| Formula | Case | Functional | Remark | ¹⁷O quadrupolar coupling constant C_Q [MHz] |
|---|---|---|---|---|
| amorphous In-Ga oxide (In:Ga = 3:1) | O atom (bonded to 4 In; 3.04 Å from the defect) at an O vacancy holding one H (charge -1; as H on metal; the missing O was bonded to 3 In and 1 Ga; nearest metals Ga at 1.3 Å, In at 1.7 Å, In at 2.6 Å, In at 2.6 Å and In at 3.7 Å) | LAK on r2SCAN geometries | such values missed their lab check; a learned potential made the glass; metals trap two of the electrons, and in HSE06 such forms are almost never as stable as charge +1 | 1.80 |